Computed values

When TiPt2Au [Pmmn, orthorhombic] is calculated with r2SCAN, the states at the Fermi level per eV per atom of its element (Ti 3d) is 0.68, the states at the Fermi level per eV per atom of its element (Pt 5d) is 0.20 and the states at the Fermi level per eV per atom of its element (Au 5d) is 0.10.